Compound  Symmetry  System  Functional  Remark  Result
cubic ZrTiIr6  #225  1 + 1 superlattice  MACE-MPA-0 (machine-learned potential)  -  Voigt–Reuss–Hill shear modulus 165.9 GPa; Hill Young's modulus EH 417.8 GPa; Poisson's ratio (Hill) 0.259; longitudinal wave velocity of the polycrystalline aggregate 5.388 km s⁻¹; polycrystalline shear wave velocity 3.073 km s⁻¹; Debye temperature from elastic constants 409.8 K
tetragonal Y2RuZnB  #123  -  HSE06  -  average DOS within approximately ±0.4 eV of the Fermi level 0.458 states/eV per atom
orthorhombic Cu2GeSTe2  #44  -  PET-OMat-S (machine-learned potential)  -  incompressibility 55 GPa
tetragonal AgGaSeS  #115  2 + 2 superlattice  HSE06  -  ρ 5.135 g/cm³; ⟨dNN⟩ 2.418 Å; a 3.864 Å; c-axis lattice parameter 12.50 Å; mean interatomic distance between selenium and its 4 nearest neighbouring atoms 2.538 Å; mean interatomic distance between sulfur and its 4 nearest neighbouring atoms 2.442 Å
BaSrTi2O6  Pmm2  2 + 2 superlattice  r²SCAN  -  average volume per atom 12.5 Å³ per atom
tetragonal SrNiRuSi2  #119  -  TM  doubtful: it includes the strain energy of another functional's geometry  E_form -0.62 eV atom⁻¹
tetragonal TaAs  #109  -  PBEsol  -  average volume per atom 17.1 Å³ per atom
rhombohedral CsKRbAu3As2  #160  1 + 1 superlattice  PBEsol  doubtful  harmonic mean of the directional hole effective masses 0.527 m0
orthorhombic HfMn2Co2Zn  #44  1 + 1 superlattice  SevenNet-l3i5 (machine-learned potential)  not the ground state  Voigt–Reuss–Hill shear modulus 40.61 GPa; Hill Young's modulus EH 110.4 GPa; highest Γ-point phonon frequency of the simulation cell 331.1 cm⁻¹; Poisson's ratio (Hill) 0.360; longitudinal wave velocity of the polycrystalline aggregate 4.298 km s⁻¹; polycrystalline shear wave velocity 2.013 km s⁻¹
Y3PAs2  I4/mmm  -  MS1  doubtful: it includes the strain energy of another functional's geometry  E_form -1.70 eV atom⁻¹
cubic Nb6AlSb  #210  2 + 2 superlattice  r²SCAN  -  average DOS within approximately ±0.4 eV of the Fermi level 1.107 states/eV per atom
D022 NbAl3  -  -  HSE06  -  average DOS within approximately ±0.4 eV of the Fermi level 0.121 states/eV per atom